Calculated properties

According to r²SCAN, cubic InSe (space group Fm-3m, #225) (at the lattice parameters of InTe) has a density of states within about 0.2 eV of the Fermi level of 0.591 states/eV per atom and a mean Fermi velocity of 7.013 10⁵ m/s.
At the PBEsol+SOC level, tetragonal WGeSi (space group I4mm, #107) shows a density of states within about 0.2 eV of the Fermi level of 0.152 states/eV per atom and a mean Fermi velocity of 4.711 10⁵ m/s.
According to PBE, face-centered cubic Ta has a density of states within about 0.2 eV of the Fermi level of 1.232 states/eV per atom and a mean Fermi velocity of 5.500 10⁵ m/s.
At the PBE level, orthorhombic ordered PtSi0.5Ge0.5 (space group Pmc21, #26) (+0.5% (001) biaxial strain) shows a density of states within about 0.2 eV of the Fermi level of 0.249 states/eV per atom, an energy relative to the unstrained cell of 0.486 meV/atom and a mean in-plane stress, positive in tension of 1.121 GPa.
At the LDA level, MoVS4 (space group P-6m2) shows a density of states within about 0.2 eV of the Fermi level of 0.519 states/eV per atom and a largest spin moment on one atom of 0.000 μB.
At the LDA level, tetragonal AgCu2AuSn2 (space group I4mm, #107) (under an applied pressure of 3 GPa) shows a density of states within about 0.2 eV of the Fermi level of 0.304 states/eV per atom.
At the r²SCAN level, hexagonal InB3N4 (space group P-6m2, #187) shows a density of states within about 0.2 eV of the Fermi level of 0.081 states/eV per atom.
According to PBEsol, PtSi (space group P213) (on the lattice of CoSi) (remark: doubtful) has a density of states within about 0.2 eV of the Fermi level of 0.231 states/eV per atom.
According to PBEsol, orthorhombic Sc2ZrAs2S2 (space group Pmmm, #47) (-1.5% (010) biaxial strain) has a density of states within about 0.2 eV of the Fermi level of 0.383 states/eV per atom, an energy relative to the unstrained cell of 7.947 meV/atom and a mean in-plane stress, positive in tension of -4.162 GPa.
According to PBEsol, Bi4P (space group I4/mmm) (remark: doubtful: the k-mesh, or the interpolation on it, may be too coarse) has a density of states within about 0.2 eV of the Fermi level of 0.591 states/eV per atom.
At the WC level, orthorhombic SrPbRu2O6 (space group Imm2, #44) shows a density of states within about 0.2 eV of the Fermi level of 0.547 states/eV per atom, a spin polarisation near the Fermi level of -24.17 % and a largest spin moment on one atom of 1.158 μB.
At the LDA level, monoclinic CoPtNi2Si4 (space group Pm, #6) (+1.2% (001) biaxial strain) shows a density of states within about 0.2 eV of the Fermi level of 0.273 states/eV per atom, an energy relative to the unstrained cell of 3.695 meV/atom and a mean in-plane stress, positive in tension of 3.908 GPa.
At the PBE level, Pd6GeBi (space group R-3m) (+1.5% biaxial strain in the (0001) plane) shows a density of states within about 0.2 eV of the Fermi level of 0.608 states/eV per atom, an energy relative to the unstrained cell of 4.532 meV/atom and a mean in-plane stress, positive in tension of 3.014 GPa.
According to LDA, fluorite-type SnO2 (remark: doubtful) has a density of states within about 0.2 eV of the Fermi level of 0.019 states/eV per atom.
At the PBEsol level, orthorhombic ordered Zr0.25Ti0.75Si (space group Pmmm, #47) shows a density of states within about 0.2 eV of the Fermi level of 0.563 states/eV per atom.
At the LDA level, rhombohedral HgPbSTe (space group R3m, #160) shows a density of states within about 0.2 eV of the Fermi level of 0.241 states/eV per atom, a mean Fermi velocity of 4.981 10⁵ m/s, a shear modulus (Hill average) of 19.26 GPa, a Young's modulus (Hill average) of 52.65 GPa, an elastic constant C11 of 89.68 GPa and an elastic constant C12 of 54.49 GPa.
According to LAK, orthorhombic PdNiGe2 (space group Pmn21, #31) (+1% [001] uniaxial strain) has a density of states within about 0.2 eV of the Fermi level of 0.291 states/eV per atom.
According to PW91, hexagonal Ru2C3 (space group P63/mmc, #194) has a density of states within about 0.2 eV of the Fermi level of 0.576 states/eV per atom.
According to r2SCAN+SOC, monoclinic ordered ZrTaSi1.5Ge0.5 (space group Pm, #6) has a density of states within about 0.2 eV of the Fermi level of 0.399 states/eV per atom.
At the PBEsol level, IrWO5 (space group Amm2) (+1% uniaxial strain along [010]) shows a density of states within about 0.2 eV of the Fermi level of 0.245 states/eV per atom, an energy relative to the unstrained cell of 1.613 meV/atom and a uniaxial stress, positive in tension of 3.840 GPa.
At the PBEsol level, trigonal Ni2Au2In3Sn3 (space group P3m1, #156) (+1.6% (10-10) biaxial strain) shows a density of states within about 0.2 eV of the Fermi level of 0.343 states/eV per atom, an energy relative to the unstrained cell of 4.534 meV/atom and a mean in-plane stress, positive in tension of 2.183 GPa.
At the r²SCAN level, tetragonal ordered Ba0.5Sr0.5NbO3 (space group P4/mmm, #123) shows a density of states within about 0.2 eV of the Fermi level of 0.248 states/eV per atom.
At the PBE level, trigonal MoSiC2 (space group P3m1, #156) shows a density of states within about 0.2 eV of the Fermi level of 0.436 states/eV per atom.
At the PBE level, orthorhombic Co2C (space group Pnnm, #58) shows a density of states within about 0.2 eV of the Fermi level of 0.925 states/eV per atom.